compound, case, theory, result
intermediate of the gas-phase ligand exchange Nb(N(CH3)2)5 + BH3 → NbH(N(CH3)2)4 + BH2N(CH3)2, "singlet spin state, old bonds retained alongside the new", ωB97X-D3(BJ), B-N distance (bond that the reaction forms) 1.57 Å; B-N Mayer bond order (bond that the reaction forms) 0.74
first intermediate in the aqueous cleavage of the B-N bond of B(NH2)2-NHB(NH2)2 (a cluster model of boron nitride) by HF2⁻, "3 further explicit waters, etchant at 1 mol/L, associative path; at this point: adduct", B3LYP-D4/C-PCM, B-N distance (bond to the leaving group) 1.498 Å; B-F distance (new bond) 1.468 Å; angle between the new bond and the bond to the leaving group 111 degrees